Computed values

With HSE06 hybrid DFT, we obtain for a substitutional Sn impurity at the Hf site next to a substitutional C impurity at the O site in m-hafnium oxide (charge -1, spin 1/2, on the O site with 4 Hf at a mean 2.20 Å, about C1 symmetry, nucleus: Hf with 6 O at 2.06 to 2.27 Å and 1 C at 2.28 Å, 2.28 Å from the atom with the most spin) (remark: this charge is never the stable one; the isotropic part lacks core polarization) a ¹⁷⁷Hf HFC principal value A_ii (lowest in magnitude) of -12.3 MHz, a hafnium-177 hyperfine interaction tensor eigenvalue with the middle absolute value of -12.8 MHz and a ¹⁷⁷Hf A-tensor eigenvalue of largest magnitude of -14.4 MHz.

Calculations on interstitial H next to a substitutional Ta impurity at the Hf site in ordered Hf0.5Zr0.5O2 (Pc) (polar orthorhombic phase, Hf and Zr in alternate (001) planes, charge -1, spin 1/2, about C1 symmetry, nucleus: Hf with 7 O at 2.09 to 2.33 Å and 1 H at 2.44 Å, 3.43 Å from the atom with the most spin) with HSE06 hybrid DFT (remark: hardly checked against measurements for such a metal; the isotropic part lacks core polarization) yield a ¹⁷⁷Hf HFC principal value A_ii (lowest in magnitude) of 2.04 MHz, a hafnium-177 hyperfine interaction tensor eigenvalue with the middle absolute value of -2.27 MHz and a ¹⁷⁷Hf A-tensor eigenvalue of largest magnitude of -3.44 MHz.

With HSE06 hybrid DFT, we obtain for a missing N atom next to a substitutional Hf impurity at the Al site in 2H-aluminum nitride (charge 0, spin 1, about Cs symmetry, nucleus: Hf with 4 N at 2.07 to 2.90 Å, part of the defect and with the most spin) (remark: hardly checked against measurements for such a metal; the orbital term is left out, and may be large; the isotropic part lacks core polarization) a ¹⁷⁷Hf HFC principal value A_ii (lowest in magnitude) of 8.73 MHz, a hafnium-177 hyperfine interaction tensor eigenvalue with the middle absolute value of 20.3 MHz and a ¹⁷⁷Hf A-tensor eigenvalue of largest magnitude of 36.9 MHz.